Simulation summary

In2Al2NSb3 in P3m1 by DFT (PBEsol) => ΔHf 0.14 eV atom⁻¹
V2Al in I4/mmm by RPA@r²SCAN => ΔHf -0.20 eV atom⁻¹
Ta2TiFe3Co3Si3 in Imm2 by PET-OMat-S (machine-learned potential) => ΔHf -0.50 eV atom⁻¹
RbScF2BrCl in I4/mmm by r2SCAN meta-GGA => theoretical bandgap energy 4.41 eV